Computed values

- gaseous Mg(allyl), name: (allyl)magnesium: ωB97X-D3(BJ) ZPE 1.864 eV
- gaseous AlCl2(dmae)⁺, doublet, cation of: dichloro(2-dimethylaminoethoxo)aluminium: ωB97X-D3(BJ) ZPE 4.053 eV
- gaseous SnMe3F⁻, doublet, anion of: fluorotrimethyltin: ωB97X-D3(BJ) (remark: the ion is at best metastable) ZPE 2.902 eV
- gaseous BH(NMe2), name: (dimethylamido)hydridoboron: ωB97X-D3(BJ) ZPE 2.570 eV
- gaseous Nb(vinyl)F4, name: tetrafluoro(vinyl)niobium: ωB97X-D3(BJ) ZPE 1.403 eV
- gaseous GaH3(NHMe2), name: (dimethylamine)trihydridogallium: ωB97X-D3(BJ) ZPE 3.179 eV
- gaseous MoO2ClI⁺, doublet, cation of: chloroiododioxomolybdenum: ωB97X-D3(BJ) ZPE 0.234 eV, lowest harmonic frequency 38 cm⁻¹, maximum harmonic wavenumber ν̃_max 1126 cm⁻¹
- gaseous ZnMe(vinyl), name: methyl(vinyl)zinc: ωB97X-D3(BJ) ZPE 2.100 eV
- gaseous SbOBr3⁺, doublet, cation of: tribromooxoantimony: ωB97X-D3(BJ) ZPE 0.132 eV, lowest harmonic frequency 56 cm⁻¹, maximum harmonic wavenumber ν̃_max 679 cm⁻¹
- gaseous Ge(NMe2)2⁺, doublet, cation of: bis(dimethylamido)germanium: ωB97X-D3(BJ) ZPE 4.459 eV
- gaseous MoMe(CO)2, name: dicarbonyl(methyl)molybdenum: ωB97X-D3(BJ) ZPE 1.383 eV
- gaseous Al(CF3)⁻, doublet, anion of: (trifluoromethyl)aluminium: ωB97X-D3(BJ) ZPE 0.329 eV, lowest harmonic frequency 148 cm⁻¹, maximum harmonic wavenumber ν̃_max 1128 cm⁻¹
- gaseous pyrimidine⁺, doublet, rearranged, cation of: pyrimidine: ωB97X-D3(BJ) ZPE 2.133 eV
- gaseous In(OH)2⁻, singlet, anion of: dihydroxoindium: ωB97X-D3(BJ) ZPE 0.670 eV, lowest harmonic frequency 154 cm⁻¹, maximum harmonic wavenumber ν̃_max 3878 cm⁻¹
- gaseous Hf(OMe)4(AsH3)⁻, doublet, rearranged, anion of: (arsine)tetramethoxohafnium: ωB97X-D3(BJ) ZPE 5.070 eV
- gaseous SeI2, name: selenium diiodide: ωB97X-D3(BJ) ZPE 0.039 eV
- gaseous FeCl3, name: iron trichloride: ωB97X-D3(BJ) ZPE 0.103 eV
- gaseous SiH2(NMe3), name: dihydrido(trimethylamine)silicon: ωB97X-D3(BJ) ZPE 3.814 eV
- gaseous MoH2F4⁺, doublet, rearranged, cation of: tetrafluorodihydridomolybdenum: ωB97X-D3(BJ) ZPE 0.713 eV, lowest harmonic frequency 110 cm⁻¹, maximum harmonic wavenumber ν̃_max 3905 cm⁻¹
- gaseous WO2S, name: dioxosulfidotungsten: ωB97X-D3(BJ) ZPE 0.212 eV
- gaseous GaH(NEtMe), name: (ethylmethylamido)hydridogallium: ωB97X-D3(BJ) ZPE 3.178 eV
- gaseous Ir(acac)(CO)2⁻, doublet, anion of: (acetylacetonato)dicarbonyliridium: ωB97X-D3(BJ) ZPE 3.491 eV
- gaseous GeH(vinyl)⁺, doublet, rearranged, cation of: hydrido(vinyl)germanium: ωB97X-D3(BJ) ZPE 1.428 eV, lowest harmonic frequency 282 cm⁻¹, maximum harmonic wavenumber ν̃_max 3241 cm⁻¹
- gaseous Al(OH2), name: aquaaluminium: ωB97X-D3(BJ) (remark: a structure keeps a stray imaginary mode; the neutral has a lower form) ZPE 0.611 eV